Compound	Space group	Case	Theory	Remark	γ<sub>surf</sub> [J m-2]
orthorhombic ScNiGa<sub>2</sub> (001) surface	Cmcm, #63	film thickness 12.8 Å	BEEF-vdW	doubtful: it includes the strain energy of another functional's geometry	1.61
orthorhombic Rb<sub>2</sub>AgNbS<sub>4</sub> (010) surface	Fddd, #70	film thickness 10.1 Å	HSE06	-	0.21
NaNiO2	Pmmn	(010) surface, 9.0 Å film	PET-OMat-S (machine-learned potential)	-	0.34
rhombohedral MgAg<sub>3</sub>Ga<sub>3</sub> (10-11) surface	R-3m, #166	film thickness 12.6 Å	r²SCAN+SOC	doubtful: it includes the strain energy of another functional's geometry	0.63